Calculated properties

Within HSE06-D3(BJ)//r2SCAN+rVV10 with a CCSD(T) cluster correction, the etch step (*O)2SiF2 + HBr(g) → (*O)SiBrF2 + *OH (HBr breaking the Si-O back bond; once the site has reacted with 1 HF) on OH-terminated amorphous SiO₂ (4.1 OH nm⁻²) (central Si with r(Si–F) = 1.57, 1.58 Å and r(Si–O) = 1.60, 1.61 Å before reaction, scissile bond 1.61 Å, A_cell = 1.45 nm²) (remark: r2SCAN+rVV10 missed its lab check on barriers; one patch of a glass that a learned potential made; one site of one small amorphous model; the surface is metastable, as it has a lower form) is found to have an energy barrier from the adsorbed reactants to the transition state of 1.57 eV, a barrier height relative to the separated reactants of 1.12 eV and a reverse activation barrier of 0.97 eV.